DFT results

hydroxylated (-111) face of monoclinic-phase HfO2 bearing 2.3 terminal and 2.3 bridging OH groups per square nanometer, surface Hf atom (bonded to 6 O, and to Cl of the adsorbate; 1.9 Å below the adsorbate-free surface's top heavy atom; one of 2 alike) beside reacted PCl3 (split into Cl2P (on Hf and O) and Cl (on Hf)), coverage 0.76 per nm² / r²SCAN+rVV10 (remark: other products may be lower) / smallest bond length d(Hf–O): 2.02 angstrom / d_max(Hf–O): 2.25 angstrom / substrate–adsorbate bond distance d(Hf–Cl): 2.82 angstrom